Calculated properties

r2SCAN on HSE06 geometries predicts that the ($\mathrm{C_{B}}$ + $\mathrm{Vac_{N}}$) complex in h-BN in P6$_{3}$/mmc, no. 194 (at the measured lattice, charge +1, spin 1/2, about C2v symmetry, nucleus: B with 3 N at 1.44 to 1.50 Å, 2.45 Å from the atom with the most spin, mean of 2 alike) has a ¹¹B nuclear quadrupole coupling eQV_zz/h of 3.64 MHz and a N↑ − N↓ in the atom's Voronoi cell of 0.008 electrons.